DFT results

Q: What does r²SCAN give for HfK2Br6 [No. 14]?
A: The calculated Eg (direct) is 3.80 eV.

Task: estimate the PBE result for Al4CoPr [No. 51].
Answer: heat of formation -0.50 eV per atom

Q: What does LAK give for Rb2KP [P63/mmc]?
A: The magnetic moment per atom is 0.00 μ_B/atom.

Task: estimate the r²SCAN result for BiCsF6 [No. 148].
Answer: density 5.06 g cm⁻³, ΔE vs. competing phases -128 meV atom⁻¹ and cohesive energy per atom 3.44 eV per atom

Q: What does r2SCAN+U give for elpasolite-type FeLiK2F6?
A: The density is 3.32 g cm⁻³ and the ΔE vs. competing phases is -25 meV atom⁻¹.

Q: What does r²SCAN give for TiLi2BO5 [No. 129]?
A: The calculated bandgap is 0.00 eV.

Q: What does r²SCAN give for Ca2PdAu [Fm-3m]?
A: The density is 7.06 g cm⁻³, the ΔE vs. competing phases is 12 meV atom⁻¹, the cohesive energy per atom is 3.67 eV per atom and the electronic DOS g(EF) is 0.51 per eV per atom.

Task: estimate the r²SCAN result for YRbF4 [No. 14].
Answer: V/N 15.9 Å³ per atom

Task: estimate the r²SCAN result for CaSn3 [Pm-3m].
Answer: calculated bandgap 0.00 eV

Task: estimate the r²SCAN result for Os4UY3 [No. 229].
Answer: V/N 19.5 Å³ per atom

Task: estimate the PBE result for AlLiSi2N4 [No. 36].
Answer: V/N 9.8 Å³ per atom

Task: estimate the r2SCAN+D4 result for MoOCl4 [No. 2].
Answer: E_latt 100.7 kJ/mol

Q: What does r²SCAN give for LuCo2B2 [I4/mmm]?
A: The density is 9.47 g cm⁻³, the ΔE vs. competing phases is -33 meV atom⁻¹, the cohesive energy per atom is 5.77 eV per atom and the electronic DOS g(EF) is 0.31 per eV per atom.

Q: What does r2SCAN+D4 give for AsN3S20Cl4 [No. 1]?
A: The magnetic moment per atom is 0.00 μ_B/atom.

Task: estimate the HSE06 result for NbLaBa2O6 [No. 225].
Answer: calculated Eg (direct) 4.55 eV

Task: estimate the r²SCAN result for SrMnCoP2 [P4/nmm] (remark: the magnetic order is undecided).
Answer: magnetic moment per atom 0.13 μ_B/atom